{"formula": "PbCa4GeO8", "sg": "Cmmm, #65", "xc": "SevenNet-l3i5 (machine-learned potential)", "remark": "doubtful: the cell and its end members may not have kept one structure", "energy of mixing from Ca2GeO4 and Ca2PbO4 in the I4/mmm structure [meV/atom]": 12.39}